rhombohedral aluminum sulfide (space group No. 166)
functional: r²SCAN+D4
average volume per atom: 18 Å³/atom

tetragonal In₆Ni₄Y (space group No. 121), (310)-oriented surface, no spin
functional: r2SCAN
specific surface energy: 1.3 J m-2

cubic AlRh₂Mg₃ (space group No. 227)
functional: r2SCAN
average volume per atom: 17 Å³/atom

tetragonal ZnNdAsO (space group No. 129), (102)-oriented surface
functional: RPBE
RPBE ΔE_ads(*O): 0.43 eV
energy of adsorption of CO (GGA-RPBE): -0.22 eV
DFT-RPBE adsorption energy of atomic oxygen minus that of CO: 0.65 eV

LaAgO2 (space group R-3m)
functional: r2SCAN
density: 5.96 g cm⁻³
energy above the convex hull of competing phases: 22 meV per atom
atomisation energy per atom: 5.48 eV atom⁻¹

hexagonal Sn₃Zr₅ (space group No. 193)
functional: r²SCAN+rVV10
density: 7.47 g cm⁻³
energy above the convex hull of competing phases: -30 meV per atom
atomisation energy per atom: 5.71 eV atom⁻¹
D(EF): 0.48 per eV per atom

tetragonal GaZn₂Zr (space group No. 123)
functional: r2SCAN
density: 7.39 g cm⁻³
energy above the convex hull of competing phases: -11 meV per atom
atomisation energy per atom: 3.34 eV atom⁻¹
D(EF): 0.29 per eV per atom

alpha-Sr₂CuB₂O₆
functional: r2SCAN
shear modulus μ: 33 GPa
E: 88 GPa

orthorhombic AgCu₄Ca (space group No. 65), (131)-oriented surface
functional: r2SCAN
specific surface energy: 1.2 J m-2

trigonal InSiTe₃ (space group No. 162)
functional: rev-vdW-DF2
average volume per atom: 31 Å³/atom

monoclinic TaSc₄N₅ (space group No. 12)
functional: r2SCAN
density: 6.46 g cm⁻³
energy above the convex hull of competing phases: 23 meV per atom
atomisation energy per atom: 6.84 eV atom⁻¹
D(EF): 0.20 per eV per atom

triclinic CuCa₁₆Si₇O₃₂ (space group No. 1), (001)-oriented surface
functional: r2SCAN
specific surface energy: 1.0 J m-2

orthorhombic cadmium titanate (space group No. 33)
functional: r²SCAN+rVV10
density: 6.33 g cm⁻³
energy above the convex hull of competing phases: 16 meV per atom
atomisation energy per atom: 5.53 eV atom⁻¹
experimental value: CdTiO3 (orthorhombic, Pnma): density = 6.5 g/cm³ (298 K)

Pd13B2 (space group P-1), (103) surface
functional: r2SCAN
remark: on (103), next to Pd
kinetic barrier to dissociation of surface-bound H₂O with the r2SCAN meta-GGA: 0.90 eV
H₂O dissociation barrier starting from the gas-phase molecule at the r2SCAN level: 0.33 eV
final-state energy for H₂O dissociation onto adjacent sites (r2SCAN): -0.29 eV
r²SCAN transition state energy for dissociative chemisorption of H₂O: 0.335 eV

monoclinic Al₈Ag₈TeS₁₅ (space group No. 5)
functional: r2SCAN
magnetic moment: 0.0 Bohr magnetons per atom

trigonal AlCo₃Mn₂ (space group No. 164), (11-20)-oriented surface
functional: r2SCAN
specific surface energy: 2.4 J m-2